First-principles data

[r2SCAN+rVV10 with HSE06 band edges] Pnma Ca2Si(011) on I4/mcm Ba3SiO5(112): Ev(Ca2Si) - Ev(Ba3SiO5) = 3.89 eV, Ec(Ca2Si) - Ec(Ba3SiO5) = -0.377 eV
[r2SCAN+rVV10 with HSE06 band edges] orthorhombic GeSe(001) with a scheelite-type CaZnF4(001) overlayer: Ev(CaZnF4) - Ev(GeSe) = -5.52 eV, Ec(CaZnF4) - Ec(GeSe) = 0.967 eV
[r2SCAN+rVV10 with HSE06 band edges] hexagonal BeO(10-10) with a cubic K2PdCl6(111) overlayer: Ev(K2PdCl6) - Ev(BeO) = 0.373 eV, Ec(K2PdCl6) - Ec(BeO) = -7.08 eV
[r2SCAN+rVV10] Pnma Ni2Si(001) on R-3c TeO3(10-11) (remark: this method failed a lab check: work of separation): work of separation per unit area = 3.67 J/m^2
[r2SCAN+rVV10] ζ-Fe2N-type V2C(110)/monoclinic Nb2Se(001) stack: work of separation per unit area = 2.84 J/m^2, minimum distance across the interface d_min = 2.21 Å, contact potential difference = -0.407 eV
[r2SCAN+rVV10] fcc Co(100)/tetragonal AlGaAs2(001) [zincblende (100)] stack (remark: this method failed a lab check: work of separation): work of separation per unit area = 2.00 J/m^2
[r2SCAN+rVV10] P63/mmc MnSb(10-10) on I4/m Ba2CaWO6(112) (remark: this method failed a lab check: work of separation): work of separation per unit area = 0.987 J/m^2
[r2SCAN+rVV10] hexagonal MgTe(10-10)/cubic Rb2SnCl6(100) stack: work of separation per unit area = 0.302 J/m^2, minimum distance across the interface d_min = 2.44 Å, dipole potential step across the interface = 1.82 eV
[r2SCAN+rVV10] C2/m NbAs2(001) on P-4m2 Ga2AsP(100) [zincblende (110)] (remark: this method failed a lab check: work of separation): work of separation per unit area = 1.95 J/m^2
[DFT (r2SCAN)] YSc3O6 (#206): mean atomic volume = 13 Å^3/atom
[DFT (r2SCAN)] AlOF (Pnma): mean atomic volume = 10 Å^3/atom
[r2SCAN+rVV10 with HSE06 band edges] monoclinic NdPO4(011) with an orthorhombic SiS2(110) overlayer (remark: 4f levels left out): Ev(SiS2) - Ev(NdPO4) = 1.26 eV, Ec(SiS2) - Ec(NdPO4) = -2.38 eV
[r2SCAN+rVV10 with HSE06 band edges] rhombohedral RhF3(01-12) with a cubic LiCl(100) overlayer: Ev(LiCl) - Ev(RhF3) = 0.658 eV, Ec(LiCl) - Ec(RhF3) = 5.35 eV
[r2SCAN+rVV10 with HSE06 band edges] cubic RbMnF3(100) with a tetragonal AgIn5Se8(001) overlayer: Ev(AgIn5Se8) - Ev(RbMnF3) = 0.0197 eV, Ec(AgIn5Se8) - Ec(RbMnF3) = -4.28 eV
[r2SCAN+rVV10] Fm-3m NbN(100) on Pbca ZnSb(001) (remark: this method failed a lab check: work of separation): work of separation per unit area = 0.847 J/m^2
[r2SCAN+rVV10] fcc Cu(100)/orthorhombic AgCuS(010) stack: minimum distance across the interface d_min = 2.31 Å, dipole potential step across the interface = -0.826 eV